| Formula | Space group | Case | Method | Remark | Result |
|---|---|---|---|---|---|
| orthorhombic ZnSnN2(2 1 0) surface | Pna2_1 | - | r2SCAN+rVV10 | may be polar | surface energy 1.91 J/m² |
| rhombohedral BiFeO3 | - | temperature: 300 | Boltzmann equation in the hybrid HSE06 | - | phonon ⟨Γ/ω⟩ at 300 K (HSE06, BTE) 4.97 %; relative weight of the Wigner coherence term in κ_lat at 300 K (BTE with the HSE06 hybrid functional) 16.44 % |
| hexagonal Sc5Ge3 | P6_3/mcm | - | phonons alone in r2SCAN, at 300 K | - | electron λ_mfp (300 K, r2SCAN, any SOC correction applied) 4.5 nm; r2SCAN electron-phonon resistivity at 300 K, SOC-corrected where applicable 86.22 uOhm cm |
| monoclinic Ba4Sn2Bi5(1 0 1) surface | P2/m | - | r2SCAN+rVV10 | perhaps lowered by a distortion | surface energy 0.50 J/m² |
| trigonal Ba3CaNb2O9 | P-3m1 | gap: HSE06, wavelength: 589, thickness: 500 | r2SCAN with independent particles and HSE06's gap, at 589 nm | - | index of refraction at λ = 589 nm (if hν is below the direct bandgap) 2.12; birefringence Δn at 589 nm for a photon energy below the direct gap 0.030 |
| orthorhombic IrCuAl2 | Cmme | - | r²SCAN | - | volume 13.3 Å3/atom |
| CdAl10O16 | R3m | - | r²SCAN | - | ΔEf -3.12 eV/atom |
| Ta5Ge3 | I4/mcm | (101) surface | r²SCAN | - | surface energy 2.34 J/m² |
| Y3Hf2N4 | C2/m | - | r²SCAN | - | ΔEf -1.74 eV/atom |
| MgTa2N3 | P63/mcm | - | r2SCAN, at 300 K with vibrations | - | V(300 K) from r2SCAN with phonon contributions 10.32 Å3/atom |
| orthorhombic BaY2NiO5 | Immm | - | r2SCAN+U | - | ρ 6.11 g/cm^3; energy above the lowest-energy combination of other phases 9 meV/atom |
| tetragonal Fe4GaAl3 | P4/mmm | - | r²SCAN | - | volume 12.8 Å3/atom |